With PET-OMat-S+D3(BJ) (machine-learned potential), we obtain for BaSrHf2O6 [#123] (-2% biaxial strain in the (001) plane) an energy relative to the unstrained cell of 14.47 meV/atom and a mean in-plane stress, positive in tension of -8.527 GPa. With SevenNet-l3i5 (machine-learned potential), we obtain for α-Zn3P2 [P42/nmc] (+1.6% uniaxial strain along [100], other dimensions held) an energy relative to the unstrained cell of 1.509 meV/atom and a uniaxial stress, positive in tension of 1.567 GPa.